DFT results

Task: estimate the PET-OMat-S (machine-learned potential) result for a Ge atom occupying an In lattice site (Ge_In) in InBi in P4/nmm (1 in 16) (remark: doubtful: it relaxed to a cell whose proportions differ from the given one's by over 8%).
Answer: substitution energy 0.49 eV

Q: What does r2SCAN+SOC give for a Sb atom occupying a Ge lattice site (Sb_Ge) (site 1 of 5) in Sn3Si5C3Ge5 in Pm (1 in 10) (remark: doubtful: it includes the strain energy of another functional's geometry)?
A: The substitution energy is 1.18 eV.

Task: estimate the HSE result for Bi substituting for Ta (site 1 of 4) in Ta5Nb2MoC8 in C2/m (1 in 10) (remark: doubtful: it includes the strain energy of another functional's geometry).
Answer: substitution energy 8.30 eV

Q: What does GGA-PBEsol give for a Sn atom occupying a Ga lattice site (Sn_Ga) in Ca2GaAl2 in C2/m (1 in 6)?
A: The substitution energy is -0.07 eV.

Task: estimate the GGA-PBEsol result for a Hg atom occupying an In lattice site (Hg_In) (next to 2 N) in In5NAs4 in Imm2 (1 in 15) (remark: doubtful: it relaxed to a cell whose proportions differ from the given one's by over 8%).
Answer: substitution energy 1.14 eV

Q: What does LAK give for a Sn atom occupying an In lattice site (Sn_In) in RhPdIn2 in P4/mmm (1 in 16) (remark: doubtful: it includes the strain energy of another functional's geometry)?
A: The substitution energy is 0.59 eV.

Task: estimate the DFT-LDA result for Si substituting for Ge in Y5Ge3C in P63/mcm (1 in 12) (remark: doubtful: it includes the strain energy of another functional's geometry).
Answer: substitution energy 0.37 eV

Task: estimate the r2SCAN+rVV10 result for a Se atom occupying a Te lattice site (Se_Te) (site 5 of 7) in Bi2Sb4S2Te7 in P3m1 (1 in 21) (remark: doubtful: the cells may differ in a second way, such as a distortion that only some of them made, so their differences needn't come from the stated change).
Answer: substitution energy -0.36 eV